DFT results

Ti2WP2 (P4/mbm); DFT-r2SCAN; DOS at EF 0.50 per eV per atom
Sr2AuSn (P2_1/m); DFT-r2SCAN; DOS at EF 0.56 per eV per atom
Cr2Rh3 (I4/mmm); DFT-r2SCAN; DOS at EF 1.01 per eV per atom
Pd5In (C2/m); DFT-r2SCAN; DOS at EF 0.69 per eV per atom
YInSn (Cmcm); DFT-r2SCAN; DOS at EF 0.53 per eV per atom
Sc5Ga (Cmmm); DFT-r2SCAN; DOS at EF 0.55 per eV per atom
Ba2PdPt3Bi4 (P-4m2); r2SCAN+rVV10; DOS at EF 0.54 per eV per atom
CrTi3Te8 (R-3m); r2SCAN+rVV10; DOS at EF 0.29 per eV per atom
La2Ni4Ge3Sb (P4mm); DFT-r2SCAN; DOS at EF 0.68 per eV per atom
La2RhIn (Pnma); DFT-r2SCAN; DOS at EF 0.84 per eV per atom
PtCu2Zn (Pmmn); DFT-r2SCAN; DOS at EF 0.30 per eV per atom
KZr2Te6 (Amm2); r2SCAN+rVV10; DOS at EF 0.13 per eV per atom
MoNiSi (Pnma); DFT-r2SCAN; DOS at EF 0.55 per eV per atom
Sc2Zr3Al3 (Pm); DFT-r2SCAN; DOS at EF 0.60 per eV per atom
CaAu3Sn (P4/nmm); DFT-r2SCAN; DOS at EF 0.43 per eV per atom
Ti4TaC5 (I4/m); DFT-r2SCAN; DOS at EF 0.20 per eV per atom